Calculated properties

crystal, space group, system, functional, remark, result
LaNiO6RuSr, "Pc, monoclinic", -, HSE06 hybrid DFT, -, computed VBM–CBM gap 2.58 eV
dolomite (calcium magnesium carbonate), -, (10-14) slab, r2SCAN meta-GGA, -, valence band maximum below the vacuum level 6.61 eV
Ni5O6, "C2/m, monoclinic", -, r2SCAN meta-GGA, -, atomic volume 9.5 Å3/atom
(11-21)-oriented Co4FeTh surface, "P-6m2, hexagonal", -, r2SCAN meta-GGA, -, E_vac − EF 3.82 eV
(100)-oriented Al2Co3Ge2 surface, "Immm, orthorhombic", -, r2SCAN meta-GGA, -, γ_surf 1.61 J/m²
GaYZr, "I4/mmm, tetragonal", -, r2SCAN meta-GGA, -, bulk modulus B0 78 GPa
Ag2CdSeSiTe3, "Cm, monoclinic", -, r²SCAN+rVV10, -, atomic volume 29.4 Å3/atom
NiAs-type NiTe, P63/mmc, -, r2SCAN meta-GGA, the magnetic order is undecided, maximum magnetic moment on an individual atom 0.46 Bohr magnetons; spontaneous magnetization 0.00 T; magnitude of the spin polarisation of the Fermi-level density of states 0.00 %; energy change from FM to the most stable non-FM ordering -2 meV per magnetic atom